Within DFT-PBEsol, NbVTa2 (Fm-3m) (same cell size and shape as NbVMo2) is found to have a density of states within about 0.2 eV of the Fermi level of 1.377 states/eV per atom, a mean Fermi velocity of 5.058 10⁵ m/s, a Drude plasma energy (mean over directions) of 8.801 eV and a resistivity times mean free path, ρλ (mean over directions) of 3.819 10⁻¹⁶ Ω m².

SnSi5 (I-4m2) (+1.5% uniaxial strain along [001]) was studied in evGW@r2SCAN, where its computed smallest direct gap equals 1.023 eV.

Within WC, W2IrPt (Pmmm) is found to have a density of states within about 0.2 eV of the Fermi level of 0.569 states/eV per atom and a mean Fermi velocity of 4.796 10⁵ m/s.

Within HSE06+D3(BJ), Sb4Se4ICl3 (Cm) is found to have a volume of 28.1 Å³/atom.

Within GAM, ZrV4Mo (F-43m) is found to have a volume of 15.5 Å³/atom.

Within PET-OMat-S (machine-learned potential), Ca2Pt3Cu (R-3m) is found to have a volume of 18.5 Å³/atom.

γ′-Ni3Ga was studied in OFR2, where its density of states within about 0.2 eV of the Fermi level equals 0.737 states/eV per atom, its mean Fermi velocity equals 2.687 10⁵ m/s, its spin polarisation near the Fermi level equals -54.17 % and its largest spin moment on one atom equals 0.299 μB.

Within DFT (r2SCAN), Sr3Sc2O6 (I4/mmm) is found to have a static permittivity of 24.8.

Ta5W (P4/mmm) was studied in DFT (LDA), where its volume equals 16.8 Å³/atom.

wurtzite ZnS was studied in vdW-DF3-opt2, where its lowest optical phonon at the zone centre (negative if imaginary) equals 67.48 cm⁻¹.

Within HSE03, Sn9Si (I-4) is found to have a volume of 33.6 Å³/atom.

Within GFN1-xTB (tight binding), ZrSi3C4 (R3m) (remark: doubtful: the cell is unstable against strain in DFT) is found to have an elastic constant C11 of 319.5 GPa, an elastic constant C12 of 110.3 GPa, an elastic constant C13 of 81.83 GPa, an elastic constant C33 of 312.6 GPa and an elastic constant C44 of -15.34 GPa.

Within DFT (r2SCAN), VPd2Cu (P4/mmm) is found to have a lowest optical phonon at the zone centre (negative if imaginary) of 104.0 cm⁻¹.

Within SevenNet-l3i5 (machine-learned potential), OsBi2 (Pnnm) (remark: without LO-TO splitting) is found to have a top optical phonon of 174 cm-1.

Ir2Hg5 (C2/m) was studied in PET-OMAD-S (machine-learned potential), where its volume equals 21.8 Å³/atom.

Ga2Al3N5 (I4/mmm) (+2.4% shear deformation between [110] and [001]) was studied in DFT-PBEsol (remark: without LO-TO splitting), where its top optical phonon equals 763 cm-1.